Q: What does PET-OMAD-S (machine-learned potential) give for IrNiSi4 in R-3m?
A: The bulk modulus is 165 GPa.

Task: estimate the DFT-PBEsol result for Ga5SbAs4 in I-4.
Answer: bulk modulus 65 GPa

Task: estimate the DFT-PBEsol result for SrCd2H6 in P-31m.
Answer: bulk modulus 38 GPa

Task: estimate the HISS+SOC result for SrTiP2O8 in P-3.
Answer: bulk modulus 47 GPa

Q: What does PET-OMat-S (machine-learned potential) give for Sc3Ir3Co3AlIn2 in Imm2?
A: The bulk modulus is 157 GPa.

Task: estimate the DFT-PBEsol result for ZrNbN2 in Pmma.
Answer: bulk modulus 298 GPa

Task: estimate the DFT-PBEsol result for Sc4PAsBiSb in P2/m.
Answer: bulk modulus 82 GPa

Task: estimate the DFT-PBEsol result for Ba3As2P in P-62m.
Answer: bulk modulus 39 GPa